Ti$_{4}$Be$_{2}$C$_{5}$ (titanium beryllium carbide) in P$\bar{3}$m1 | r²SCAN | modulus of rigidity (G) 209 GPa | Young's modulus 491 GPa
ordered RbMg$_{0.5}$Cd$_{0.5}$F$_{3}$ in P4/mmm | r²SCAN | modulus of rigidity (G) 36 GPa | Young's modulus 92 GPa